{"compound": "Nb3Pd", "system": "(010) film, about 9 Å thick ({110} on the underlying cubic axes), with Zr for the outermost Nb", "method": "rev-vdW-DF2", "workfunction [eV]": 4.4}
{"compound": "TiFe2In", "space_group": "#123", "system": "(110) facet, 8.5 Å thick layer", "method": "PBEsol", "remark": "doubtful", "workfunction [eV]": 4.5}
{"compound": "LaRhPdSbAs", "system": "(100) film, about 9 Å thick (on the ordered crystal's own axes), with Ir for the outermost Rh", "method": "LDA", "workfunction [eV]": 4.4}
{"compound": "Mg4La2PtCu", "space_group": "Amm2", "system": "(010) surface, 6.5 Å film", "method": "r2SCAN+SOC", "workfunction [eV]": 3.1}